iron monostannide (space group C2/m, #12)
functional: r²SCAN
minimum Fe–Sn interatomic distance: 2.60 angstrom
dNN(Fe–Fe): 2.65 angstrom